DFT results

r2SCAN gives orthorhombic ScIrZn$_{2}$ (Pmmn, No. 59) a real part of the dielectric function at 633 nm of 17 and an ε″(633 nm) of 17. r2SCAN+rVV10 gives tetragonal Mg$_{2}$In$_{2}$Bi (P4/mbm, No. 127) a real part of the dielectric function at 633 nm of -30 and an ε″(633 nm) of 15.